First-principles data

- SrCaIn2Sn8 (space group C2/m): r2SCAN meta-GGA bulk modulus K 40 GPa